compound; case; method; remark; result
Si₀.₅Ge₀.₅(100)(2×1) at 1 ML H coverage (one H on each dimer atom); reaction Si-H* + SiH2Cl2 → Si-Cl* + SiH3Cl, at a gas pressure of 10 Pa, in a 1.22 nm² simulation cell; transition-state theory on rev-vdW-DF2//r2SCAN+rVV10; "this method missed its lab check on sticking probabilities; one random arrangement of the alloy; with estimated vibrations"; log10 of the first-order rate constant for reaction of the adsorbed species, in s⁻¹, at 250 °C -0.8
clean W(110); "reaction [C2H3O2]* + MoO2Cl2 → Cl* + [C2H3O2]MoO2Cl* at a full inhibitor layer of acetic acid (bound by AcOH → C2H3O2* + ½ H2; 7.4 per nm²), 1.48 nm² periodic slab model"; r2SCAN+rVV10; not checked against measurements; ΔE_rxn (separated reactants → adsorbed products) 0.49 eV
β-Si3N4(0001) with 6.0 OH and 6.0 NH per nm², carrying the product of O-H* + Ru(EtCp)2 → O-Ru(EtCp)* + EtCpH; reaction Ru(EtCp)* + H2 → RuH* + EtCpH, 1.50 nm² periodic slab model; HSE06-D3(BJ)//r2SCAN+rVV10; "not checked against measurements; the slab has a lower form"; "ΔE_rxn (separated reactants → adsorbed products) 0.16 eV; reaction energy between isolated reactants and isolated products, surface annealed 3.00 eV"
interstitial N at the coincidence interface of NiAl(110) with Ta-terminated WC-type TaN(0001); 1.51 nm² of interface per solute atom, surface cell ratio 13:20, relative rotation 16.1°, residual TaN strain 1.5% / -0.6%; GGA-PBEsol; "the same calculation in r2SCAN missed its lab check; an idealized interface, with no sites tried inside the TaN; the conductor would break within itself first"; Rice-Wang ΔW_sep per solute, solute retained on the cleaved TaN surface (< 0 embrittling) -1.29 eV